First-principles data

tetragonal CdHg2ZnTe4 (I-4), biaxially strained by -0.8% in the (001) plane / HSE06 / a-axis length 6.401 Å / c lattice constant 13.05 Å / mass per unit volume 6.765 g cm⁻³ / mean nearest-neighbour distance 2.730 Å / shortest bond length from Cd to its first coordination sphere 2.829 Å / maximum distance from Cd to its first-shell neighbors 2.829 Å
CsKTeSe (P3m1), +2.4% uniaxial strain along [11-20], other dimensions held / WC / harmonic average of the effective mass of holes over crystal directions 1.870 mₑ
rhombohedral Li2HCl (R-3m), biaxially strained by +3% in the (0001) plane, cell otherwise fixed / PET-OMat-S (machine-learned potential) (remark: without LO-TO splitting) / highest Γ-point phonon frequency 752 cm^-1
wurtzite-stannite Cu2ZnSiSe4 / r²SCAN / median optical transition energy 5.095 eV